compound & space group & case & theory & remark & result \\
\hline
Ni4PtCo2Fe & P4mm, No. 99 & neutral Ni antisite on the Co site (Ni_Co), 32-atom supercell & r2SCAN meta-GGA & - & electronic DOS in a window of about ±0.4 eV centered on the Fermi energy 0.823 states/eV per atom; spin polarization around the Fermi energy -63.64 %; net spin magnetization integrated over the cell 39.01 μ_B; maximum local spin moment 3.105 μ_B \\
Ca4FeO5 & I4/m & - & r2SCAN+rVV10 & doubtful: the run may have ended in a false, metastable or unconverged electronic or spin state & electronic DOS in a window of about ±0.2 eV centered on the Fermi energy 0.357 states/eV per atom; spin polarization around the Fermi energy -100 % \\
Hf2Zr2C & C2/m & - & r2SCAN meta-GGA & - & average volume per atom 19.2 A^3/atom \\
Ru2Si & C2/m, No. 12 & - & DFT (PBEsol) & - & formation energy per atom -0.42 eV atom⁻¹ \\
Rh3Ti2Mg & P4/mmm, No. 123 & neutral B interstitial (B_i), 24-atom supercell & optB86b-vdW & - & electronic DOS in a window of about ±0.4 eV centered on the Fermi energy 0.640 states/eV per atom \\
TaPd2 & Immm & (010) surface, 7.7 Å film & rev-vdW-DF2 & doubtful: it includes the strain energy of another functional's geometry & surface energy γ 2.74 J m-2 \\
CrRu5Si4 & P4/mmm & (101) surface, 8.5 Å film & MS0 & not the ground state; doubtful: it includes the strain energy of another functional's geometry & surface energy γ 3.11 J m-2 \\
AuTi3H3 & Pm-3n, No. 223 & neutral C interstitial (C_i), 28-atom supercell & r2SCAN meta-GGA & - & largest host-atom relaxation distance 1.238 angstrom \\
Co3Ca2O8 & C2/m, No. 12 & - & r2SCAN meta-GGA & - & electronic DOS in a window of about ±0.4 eV centered on the Fermi energy 0.277 states/eV per atom; spin polarization around the Fermi energy -96.52 %; maximum local spin moment 0.738 μ_B \\
PbHfO3 & P21/m & (010) surface, 5.1 Å film & DFT (PBEsol) & - & VBM depth below vacuum 5.50 eV \\
InAg2BaSe4 & I-42m, No. 121 & neutral vacancy on the Se sublattice (V_Se), 32 atoms per supercell, pure elements as reference & PET-OMAD-S (machine-learned potential) & - & defect formation enthalpy ΔHf 1.13 eV \\
Al6Cu7 & R-3m, No. 166 & (10-11) face, 8.3 Å thick layer & HSE06 hybrid DFT & - & work function φ 4.59 eV \\
Sn2AlHf5 & C2/c, No. 15 & - & r2SCAN meta-GGA & - & unit-cell parameter a 12.33 angstrom; lattice parameter b 11.03 angstrom; cell parameter along the c axis 5.516 angstrom \\
HgNa2K2As2 & R-3m, No. 166 & (11-20) face, 10.6 Å thick layer & r2SCAN+D3(BJ)-ATM & - & electron affinity χ 2.30 eV \\
Hg5O4Cl2 & Ibam, No. 72 & neutral vacancy on the Hg sublattice (V_Hg) (site 3 of 3), 44-atom supercell & r2SCAN meta-GGA & - & mean radial displacement of the defect's first coordination shell (positive outward) 0.156 angstrom; largest host-atom relaxation distance 0.396 angstrom \\
Sc4SbTe3 & C2/m, No. 12 & Se dopant on a Te site (Se_Te) (site 1 of 2), sublattice concentration 1/18 & r2SCAN+D3(BJ)+SOC & doubtful: it includes the strain energy of another functional's geometry & substitution energy -0.73 eV \\